Computed values

## CuAuIn [Imma]
r2SCAN results
remark: without LO-TO splitting
highest Γ-point phonon frequency: 220 cm-1